| Compound | Space group | System | Functional | Remark | E_form [eV per atom] | measured |
|---|---|---|---|---|---|---|
| Al2SbBr | Cm | - | PBE+D3(BJ) | - | -0.17 | - |
| Ba₂TiRuO₆ | Fm-3m | - | PBEsol | doubtful: it includes the strain energy of another functional's geometry | -2.53 | - |
| Zn₂V₂CrO₈ | Cmce | - | PBE+U | - | -2.13 | - |
| CSi₃O₈ | Cmmm | - | MACE-MPA-0 (machine-learned potential) | - | -1.83 | - |
| Mg₄V₂O₉ | P-3c1 | - | PBEsol | doubtful: it includes the strain energy of another functional's geometry | -2.63 | - |
| PtMoTe4 | P-6m2 | - | PBE | doubtful: it includes the strain energy of another functional's geometry | -0.10 | - |
| La2Cu2ZnSn | Pc | - | vdW-DF | doubtful: it includes the strain energy of another functional's geometry | -0.30 | - |
| Hf2Ge2PI | P4mm | - | r2SCAN | - | -0.60 | - |
| FeCoNi | I4mm | - | PBE | - | -0.01 | - |
| ordered Sc₀.₅In₀.₅N | Pmmn | - | PBE | - | -0.77 | - |
| HfZrVN3 | P-3m1 | P-3m1 order with 33% unlike pairs | PET-MAD-S 1.6 (machine-learned potential) | - | -1.68 | - |
| Mg2CuZnO4 | R3m | - | PBE | - | -1.71 | - |
| Bi₂TeO₆ | R-3 | - | MACE-MPA-0 (machine-learned potential) | - | -1.29 | - |
| Ta₂NbN₃ | P3m1 | - | LAK | doubtful: it includes the strain energy of another functional's geometry | -0.87 | - |
| La₂LuNbO₇ | Ama2 | - | PBE | doubtful: it includes the strain energy of another functional's geometry | -3.24 | - |
| ordered Ba₀.₅Sr₀.₅TiO₃ | Pmm2 | - | MACE-MPA-0+D3(BJ) (machine-learned potential) | - | -3.35 | - |
| AgCuGa₂Se₄ | I-4 | - | MACE-MPA-0+D3(BJ) (machine-learned potential) | - | -0.44 | - |
| ordered Ge₀.₅Si₀.₅O₂ | C222₁ | - | rSCAN | doubtful: it includes the strain energy of another functional's geometry | -2.41 | - |
| ordered SnSSe₀.₅Te₀.₅ | P3m1 | - | LDA | doubtful: it includes the strain energy of another functional's geometry | -0.32 | - |
| WS3 | Pm-3m | - | WC | - | -0.05 | - |
| Cs2SiF6 | Fm-3m | - | PBEsol | - | -3.21 | formation enthalpy -3.226 eV/atom (298 K) |
| CaAgCoAs₂ | I-4m2 | - | optB88-vdW | doubtful: it includes the strain energy of another functional's geometry | -0.31 | - |
| Ga₂InN₃ | P-3m1 | - | LDA | doubtful: it includes the strain energy of another functional's geometry | -0.19 | - |
| TaNiGa2 | I4/mmm | - | r2SCAN | doubtful: it includes the strain energy of another functional's geometry | 0.02 | - |
| Al₃Te₂S | P-3m1 | - | SevenNet-l3i5 (machine-learned potential) | - | -0.24 | - |
| PtPdZn2 | Pmmm | - | PBEsol | - | -0.57 | - |
| ordered ZnS₀.₅Se₀.₅ | P-4m2 | - | PBE+D3(BJ) | - | -0.75 | - |
| Sc₅In₂N₇ | R-3m | - | WC | - | -1.65 | - |
| Cd₃NiO₄ | I4mm | - | r²SCAN+rVV10 | doubtful: it includes the strain energy of another functional's geometry | -1.02 | - |
| SrZn2 | Cmmm | - | PET-OMat-S (machine-learned potential) | - | -0.26 | - |
| ordered CsBa₁.₅Sr₁.₅ | R3m | - | PBE+D4 | doubtful: it includes the strain energy of another functional's geometry | 0.17 | - |
| InGaSSe | P-6m2 | - | PET-OMAD-S+D3(BJ) (machine-learned potential) | - | -0.53 | - |